## Ba2CuLa4O10Pt in Cmmm, No. 65
r²SCAN+U results
Bader partial charge averaged over Ba sites: 1.56 e
Bader partial charge averaged over La sites: 2.08 e
Bader partial charge averaged over Cu sites: 1.01 e
Bader partial charge averaged over Pt sites: 0.70 e
Bader partial charge averaged over O sites: -1.31 e

## CuNiRh4 in P4/mmm, No. 123
r2SCAN meta-GGA results
Bader partial charge averaged over Ni sites: 0.18 e
Bader partial charge averaged over Rh sites: -0.09 e
Bader partial charge averaged over Cu sites: 0.18 e